Q: What does DFT (PBE) give for Ta5NbS4O4 in Pm?
A: The ρ is 8.341 g/cm^3, the mean distance to the closest neighbouring atom is 2.252 Å, the lattice parameter a is 8.975 Å, the b is 3.139 Å, the length of lattice vector c is 9.143 Å and the cell angle beta (conventional cell) is 113.1 deg.

Task: estimate the DFT (PBE) result for AlIn2BN4 in Cm.
Answer: ρ 5.714 g/cm^3, mean distance to the closest neighbouring atom 1.802 Å, lattice parameter a 11.47 Å, b 3.211 Å, length of lattice vector c 5.658 Å and cell angle beta (conventional cell) 115.6 deg

Task: estimate the DFT (PBEsol) result for Fe2SnSi in P-6m2.
Answer: ρ 7.223 g/cm^3, mean distance to the closest neighbouring atom 2.444 Å, lattice parameter a 5.016 Å, length of lattice vector c 8.182 Å and Si–neighbour distance averaged over the 6 closest atoms 2.480 Å

Task: estimate the DFT (PBEsol) result for Ti2Nb2C3N in I4/mmm.
Answer: ρ 6.656 g/cm^3, mean distance to the closest neighbouring atom 2.165 Å, lattice parameter a 4.356 Å, length of lattice vector c 8.721 Å, N–neighbour distance averaged over the 6 closest atoms 2.191 Å and C–neighbour distance averaged over the 6 closest atoms 2.175 Å

Q: What does DFT (PBEsol) give for TiSnO4 in P6_3mc?
A: The ρ is 2.402 g/cm^3, the mean distance to the closest neighbouring atom is 1.819 Å, the lattice parameter a is 6.088 Å, the length of lattice vector c is 9.933 Å, the Ti–neighbour distance averaged over the 4 closest atoms is 1.797 Å and the Sn–neighbour distance averaged over the 4 closest atoms is 1.930 Å.

Q: What does PBE+D3(BJ) give for Zr2TiSnN4Cl4 in Fmm2?
A: The ρ is 3.987 g/cm^3, the mean distance to the closest neighbouring atom is 2.201 Å, the lattice parameter a is 6.983 Å, the b is 8.097 Å, the length of lattice vector c is 16.11 Å and the Ti–neighbour distance averaged over the 4 closest atoms is 2.003 Å.

Task: estimate the DFT (PBE) result for Fe2ScIn3S8 in R-3m.
Answer: ρ 4.191 g/cm^3, mean distance to the closest neighbouring atom 2.417 Å, lattice parameter a 7.548 Å, length of lattice vector c 18.25 Å, In–neighbour distance averaged over the 6 closest atoms 2.653 Å and Sc–neighbour distance averaged over the 6 closest atoms 2.596 Å

Q: What does DFT (PBEsol) give for L12 AgAu3?
A: The ρ is 17.21 g/cm^3, the mean distance to the closest neighbouring atom is 2.878 Å, the lattice parameter a is 4.070 Å, the Au–neighbour distance averaged over the 12 closest atoms is 2.878 Å and the Ag–neighbour distance averaged over the 12 closest atoms is 2.878 Å.